First-principles data

1. As1 Ir1 Ti1 (P$\bar{6}$2m, No. 189): TPSS calculated band gap 0.00 eV
2. La1 Mg2 O6 Ta1 (P2$_{1}$/c, No. 14): DFT (PBEsol) (remark: without LO-TO splitting) highest optical phonon frequency at Γ 774 cm-1
3. VCo2Zn (P4/mmm), +4.5% shear strain between [110] and [001]: PET-OMat-S (machine-learned potential) (remark: without LO-TO splitting) highest optical phonon frequency at Γ 273 cm-1
4. Ce1 Mg1 Sn1 (I4/mmm, No. 139): DFT (PBEsol) formation enthalpy -0.46 eV/atom
5. N3 Y1 Zr2 (I4/mmm, No. 139): DFT (r2SCAN) frequency of the lowest Γ-point optical mode (negative values denote imaginary frequencies) 177.0 cm-1
6. Al1 Mg1 Rh2 (P4/mmm, No. 123): DFT (PBEsol) bulk modulus B$_{0}$ 160 GPa
7. wolframite indium tantalate (P2/c, No. 13), +1% biaxial strain in (001), no Poisson relaxation: hybrid DFT (HSE06) average nearest-neighbor distance ⟨d$_{NN}$⟩ 1.968 Å, shortest In–neighbor distance in the first coordination shell 2.148 Å, distance from indium to the furthest atom in its first coordination sphere 2.261 Å
8. Zr2Pt2GeSi (R3m): DFT (PBEsol) (remark: without LO-TO splitting) highest optical phonon frequency at Γ 287 cm-1
9. Cd2 Mg1 S2 Te1 (P3m1, No. 156), at 1.5 GPa: AM05 mean atomic volume 26.6 Å³ per atom
10. Hg3 Se1 Sn1 Te3 (P4/mmm, No. 123): hybrid DFT (HSE06) calculated band gap 0.00 eV
11. O1 S2 Te1 Zn4 (P$\bar{4}$2m, No. 111): AFQMC cohesive energy of the solid 2.982 eV/atom
12. magnesium hexafluorostannate (MgSnF$_{6}$) (Fm$\bar{3}$m, No. 225): DFT (PBEsol) static dielectric constant κ 4.9